KO4Rb2Ru [C2]; r²SCAN; effective mass of holes in the b direction: 10 m0; mh at 6° to [100]: 15 m0; valence-band hole effective mass at an angle of 6° to the reciprocal axis c*: 21 m0
C14H14ClN3O2 [P21]; r2SCAN+rVV10; effective mass of holes in the b direction: 8.7 m0